DFT results

O(2×2)/Ru(0001) surface with hcp-site O at 1/4 ML coverage, C atom (in C2H6N; bonded to 3 H and N; C-N 1.46 Å) of the adsorbed product of the step Ti(NMe2)4 → Ti(NMe2)3* + NMe2*, coverage 0.99 per nm² by PBEsol ΔSCF on r2SCAN+rVV10 geometries (remark: its lab check passed, but had no case like this; the product may have lower forms) → C 1s BE (vs. EF, one-point calibration to experiment) 285.44 eV
α-cristobalite SiO2(101) surface with 4.9 single silanol groups per nm², C atom (in C12H29HfO4; bonded to 3 H and C; one of 8 alike) of reacted Hf(OiPr)4 (turned into C12H29HfO4 (with H from the slab, on O)), coverage 0.61 per nm² by HSE06 ΔSCF on r2SCAN+rVV10 geometries (remark: its lab check passed, but had no case like this; other products may be lower) → C 1s core ionization energy (relative to the vacuum level of the surface with no adsorbate, calibrated using one experimental peak) 289.88 eV
clean Si(100)-p(2×2) with buckled dimers, C atom (bonded to 3 H and N; C-N 1.46 Å) of intact adsorbed HfCp(NMe2)3, coverage 0.85 per nm² by r2SCAN ΔSCF on r2SCAN+rVV10 geometries (remark: its lab check passed, but had no case like this; partly dissociated, with a bond stretched by over 18%) → C 1s core ionization energy (relative to the vacuum level of the surface with no adsorbate, calibrated using one experimental peak) 290.60 eV
clean Si-Co-Si trilayer-terminated CoSi2(111), C atom (in CH3; bonded to 3 H, and to Si of the surface) of reacted AlMe2Cl (split into CH3AlCl (on Co and Si) and CH3 (on Si)), coverage 0.91 per nm² by PBEsol ΔSCF on r2SCAN+rVV10 geometries (remark: its lab check passed, but had no case like this; other products may be lower) → C 1s BE (vs. EF, one-point calibration to experiment) 283.33 eV
bare C54-TiSi2(001), C atom (bonded to H, C and N, and to Si of the surface) of intact adsorbed pyridine, coverage 0.64 per nm² by RPBE ΔSCF on r2SCAN+rVV10 geometries (remark: its lab check passed, but had no case like this; the thin slab distorts; the surface is metastable, as it has a lower form) → C 1s BE (vs. EF, one-point calibration to experiment) 284.95 eV
hydroxylated monoclinic HfO2(-111), with 2.3 terminal OH and 2.3 bridging OH per nm², C atom (in C10H10ClHf; bonded to H, 2 C and Hf; one of 10 alike) of the adsorbed product of the step O-H* + HfCp2Cl2 → O-Hf(C5H5)2Cl* + HCl, coverage 0.76 per nm² by HSE06 ΔSCF on r2SCAN+rVV10 geometries (remark: its lab check passed, but had no case like this; the product may have lower forms) → C 1s core ionization energy (relative to the vacuum level of the surface with no adsorbate, calibrated using one experimental peak) 290.04 eV
Ir(111), with a quarter layer of O in fcc hollows (2×2), C atom (in CH3; bonded to 3 H, and to Ir of the surface) of reacted ZnMe2 (split into CH3Zn (on Ir) and CH3 (on Ir)), coverage 0.98 per nm² by RPBE ΔSCF on r2SCAN+rVV10 geometries (remark: its lab check passed, but had no case like this; other products may be lower) → C 1s BE (vs. EF, one-point calibration to experiment) 282.58 eV
(0001)-oriented α-Al2O3 with its surface hydroxylated to 15.3 bridging OH per nm², C atom (bonded to 2 O and C) of intact adsorbed CF3COOH, coverage 0.73 per nm² by PBEsol ΔSCF on r2SCAN+rVV10 geometries (remark: its lab check passed, but had no case like this; partly dissociated, with a bond stretched by over 18%; less sure, as electrons probably drifted into a level that the hole pulls down) → C 1s core ionization energy (relative to the vacuum level of the surface with no adsorbate, calibrated using one experimental peak) 293.40 eV
clean amorphous InGaZnO4, C atom (bonded to O and 2 C, and to O of the surface) of intact adsorbed hexafluoroacetylacetone (enol), coverage 0.86 per nm² by r2SCAN ΔSCF on r2SCAN+rVV10 geometries (remark: its lab check passed, but had no case like this; one small patch, and a learned potential made the glass; at best metastable, as a reacted form is lower; a bond of the surface opens) → C 1s core ionization energy (relative to the vacuum level of the surface with no adsorbate, calibrated using one experimental peak) 294.59 eV
gaseous bis(pentamethylcyclopentadienyl)strontium (Sr(C5Me5)2), C atom (bonded to 3 H and C; one of 10 alike), isolated molecule by r2SCAN ΔSCF on r2SCAN+rVV10 geometries (remark: its lab check passed, but lacked some of these elements) → C 1s binding energy (referenced to the vacuum level, calibrated to one measured line) 290.17 eV, C 1s binding energy shift relative to C bonded to 4 H in gas-phase CH4 -0.67 eV, initial-state contribution to the C 1s core-level shift relative to C bonded to 4 H in gas-phase CH4 0.29 eV, final-state contribution to the C 1s core-level shift relative to C bonded to 4 H in gas-phase CH4 -0.96 eV
gaseous propane (C3H8), C atom (bonded to 2 H and 2 C), isolated molecule by PBEsol ΔSCF on r2SCAN+rVV10 geometries → C 1s binding energy (referenced to the vacuum level, calibrated to one measured line) 290.74 eV, C 1s binding energy shift relative to C bonded to 4 H in gas-phase CH4 -0.10 eV
amorphous Si3N4 bearing 4.3 NH2 groups and 4.3 NH groups per square nanometer, C atom (in C7H6O; bonded to H, O and C, and to N of the surface) of reacted benzaldehyde (inserted into a surface Si-N bond), coverage 0.86 per nm² by HSE06 ΔSCF on r2SCAN+rVV10 geometries (remark: its lab check passed, but had no case like this; one small patch, and a learned potential made the glass; the surface is metastable, as it has a lower form; other products may be lower) → C 1s core ionization energy (relative to the vacuum level of the surface with no adsorbate, calibrated using one experimental peak) 292.03 eV